Crystal; Space group; System; Method; Volume [Å³ per atom]
NbP; I41md; uniaxial [001] strain of -1.5%; DFT-PBE; 15.9